Formula & Symmetry & Theory & Result \\
\hline
AgCaSn & P$\bar{6}$m2 & DFT (r2SCAN) & Fermi-level DOS projected onto Ca 3d orbitals (per eV per Ca atom) 0.18; Fermi-level DOS projected onto Ag 4d orbitals (per eV per Ag atom) 0.032; Fermi-level DOS projected onto Sn 5s orbitals (per eV per Sn atom) 0.015; Fermi-level DOS projected onto Sn 5p orbitals (per eV per Sn atom) 0.35 \\
AlNi$_{16}$Y$_2$ & R3m & DFT (r2SCAN) & Fermi-level DOS projected onto Y 4d orbitals (per eV per Y atom) 0.27; Fermi-level DOS projected onto Ni 3d orbitals (per eV per Ni atom) 1.03; Fermi-level DOS projected onto Al 3p orbitals (per eV per Al atom) 0.20 \\